DFT results

[MACE-MPA-0+D3(BJ) (machine-learned potential)] ordered In0.5Ga0.5S0.5Se0.5 (Pm): volume = 26.0 Å³/atom